Computed values

formula & space group & method & result \\
\hline
Sr$_{2}$InBiP & No. 11 & r2SCAN+rVV10 & volume-normalised absorption cross-section of a small spherical particle in water over 400–700 nm 11 μm²/μm³; volume-normalised absorption cross-section of a small spherical particle in water over 700–1350 nm 4.3 μm²/μm³ \\
AgIn2Sn & P4/mmm & DFT-r2SCAN & Ag–In nearest-neighbor distance 3.02 Å; nearest-neighbour Sn–Sn distance 3.24 Å \\
La2MoSiO8 & P21/c & DFT-r2SCAN & number of electrons in occupied 3p states per Si atom 0.9; Si 3p-band center vs. VBM (occupied states) -3.55 eV; number of electrons in occupied 2p states per O atom 4.8; O 2p-band center vs. VBM (occupied states) -2.44 eV \\
Sc$_{4}$Pd$_{2}$Ag & No. 166 & DFT-r2SCAN & Re(ε) at 633 nm -3.7; optical dielectric constant (imaginary part, 633 nm) 10 \\
Ca$_{3}$Ir$_{2}$C & No. 15 & DFT-r2SCAN & mean Bader basin volume V$_{Bader}$ of Ca 14.7 Å³; mean Bader basin volume V$_{Bader}$ of Ir 34.5 Å³; mean Bader basin volume V$_{Bader}$ of C 14.9 Å³ \\
SnGeTe2 & Pm & DFT-HSE06 & calculated bandgap energy 0.25 eV \\
GaAlTe$_{3}$ & No. 9 & r2SCAN+rVV10 shifted to the HSE06 gap & calculated energy difference ΔE (absorption onset minus band gap) 0.54 eV; lowest photon energy with direct absorption coefficient α$_{dir}$ ≥ 10 μm⁻¹ 2.37 eV; direct-transition absorption coefficient α(589 nm) 3.8 per μm; theoretical maximum power conversion efficiency of a 0.5 μm thick solar cell from direct absorption 16.3 % \\
La$_{6}$PtIn$_{3}$ & No. 58 & DFT-r2SCAN & number of electrons in occupied 5d states per La atom 2.1; occupied La 5d band centre relative to E$_{F}$ -1.59 eV; number of electrons in occupied 4f states per La atom 0.2; occupied La 4f band centre relative to E$_{F}$ -1.23 eV; number of electrons in occupied 5d states per Pt atom 8.8; occupied Pt 5d band centre relative to E$_{F}$ -3.67 eV \\
Sr$_{10}$Al$_{2}$ClF$_{25}$ & No. 227 & DFT-HSE06 & calculated bandgap energy 8.30 eV \\
CsAmNb2O7 & Pmc21 & DFT-r2SCAN & mean atomic volume 15.3 Å^3/atom \\
YSc2Pd4Al & R-3m & DFT-r2SCAN & unscreened plasma energy of the conduction electrons 3.62 eV; position of the lowest plasmon resonance 11.97 eV; plasmonic figure of merit −ε′/ε″ at 633 nm 0.54; total solar absorptance of an opaque surface 40 %; visible light transmittance of a 10 nm film 42 %; hyperbolic spectral bandwidth Δ(ħω) 0.00 eV \\
Sr$_{2}$Te$_{3}$O$_{8}$ & No. 15 & DFT-r2SCAN & number of electrons in occupied 5s states per Te atom 1.3; Te 5s-band center vs. VBM (occupied states) -7.75 eV; number of electrons in occupied 5p states per Te atom 2.0; Te 5p-band center vs. VBM (occupied states) -3.56 eV; number of electrons in occupied 2p states per O atom 5.1; O 2p-band center vs. VBM (occupied states) -1.91 eV \\
CaIrAl5 & P4/mmm & DFT-r2SCAN & average net Bader charge per Ca atom 1.17 e; average net Bader charge per Ir atom -5.10 e; average net Bader charge per Al atom 0.79 e \\
Mg$_{2}$FeWO$_{6}$ & No. 1 & r2SCAN+U & maximum spin moment within an atomic sphere 3.36 μ_B \\
Sr4In3 & R-3 & DFT-r2SCAN & elastic constant C$_{15}$ 4.9 GPa \\
Sc$_{2}$HfRu$_{3}$Si$_{3}$ & No. 38 & DFT-r2SCAN & J$_{s}$ 0.009 T; spin polarization of the density of states at the Fermi level 5 % \\
Cs$_{2}$H$_{6}$TeO$_{6}$Cl$_{2}$ & No. 14 & DFT-r2SCAN & elastic constant C$_{11}$ 28.7 GPa; elastic constant C$_{12}$ 14.3 GPa; elastic constant C$_{13}$ 12.9 GPa; elastic constant C$_{22}$ 35.8 GPa; elastic constant C$_{23}$ 10.2 GPa; elastic constant C$_{33}$ 31.6 GPa \\
SrZn$_{2}$In$_{5}$ & No. 71 & DFT-r2SCAN & ε$_{2}$^inter(3 eV) 11; ε$_{2}$^inter(5 eV) 2.2 \\
Ba$_{2}$Cu$_{2}$HfSe$_{5}$ & No. 12 & r2SCAN+rVV10 & VB1–VB2 splitting 0.04 eV \\
MgZn$_{2}$Ga & No. 123 & DFT-r2SCAN & zinc 3d density of states at the Fermi energy per eV per zinc atom 0.009; gallium 4s density of states at the Fermi energy per eV per gallium atom 0.066; gallium 4p density of states at the Fermi energy per eV per gallium atom 0.46 \\
Pt$_{5}$CuAg$_{2}$ & No. 139 & DFT-r2SCAN & unscreened plasma energy of the conduction electrons 4.59 eV; smallest eigenvalue of the unscreened plasma frequency tensor 3.09 eV; plasmonic figure of merit −ε′/ε″ at 633 nm 0.74; total solar absorptance of an opaque surface 28 %; visible light transmittance of a 10 nm film 20 %; hyperbolic spectral bandwidth Δ(ħω) 0.00 eV \\
TlTaOCl$_{4}$ & No. 5 & DFT-HSE06 & calculated minimum vertical gap between the valence and conduction bands 3.52 eV; calculated fundamental gap including spin–orbit effects 2.99 eV; calculated direct band gap with SOC 3.41 eV \\
Hg$_{3}$MnBr$_{8}$ & No. 166 & r2SCAN+U+rVV10 & Mn–Br nearest-neighbor distance 2.72 Å; Hg–Br nearest-neighbor distance 2.80 Å \\
RaCo$_{2}$(AsO$_{4}$)$_{2}$ & No. 148 & r2SCAN+U & J$_{s}$ 0.39 T \\